DFT results

We ran LC-ωPBE-D3(BJ)/SMD//B3LYP-D4 on the aqueous cleavage of the Ga-O bond of Ga(OH)2(H2O)-OZn(OH)(H2O)2 (a cluster model of an oxide of In, Ga, Zn or Sn, such as IGZO or ITO) by OH⁻ (3 further explicit waters, etchant at 1 mol/L, hydrolysis) (remark: this method missed its lab check; includes the metal's uptake of water; the metal may hold too few waters; forms with a further bridge, which can be much lower, were left out) and found that its Gibbs energy of the reactant complex relative to the separated reactants (25 °C) is -24.9 kJ/mol, its Gibbs energy of the transition state relative to the separated reactants (Ga-O breaks, 25 °C) is 15.1 kJ/mol and its Gibbs energy of the product complex relative to the separated reactants (25 °C) is -14.2 kJ/mol.

We ran GGA-PBEsol on randomly placed Zr atoms on Al sites in orthorhombic ZrAl (Cmcm) (6.2 defects per 100 lattice sites, i.e. 12% of the Al sublattice) and found that its typical distance from Al to the nearest Al is 2.64 Å, its typical distance from Al to the nearest Zr is 2.86 Å and its typical distance from Zr to the nearest Zr is 3.01 Å.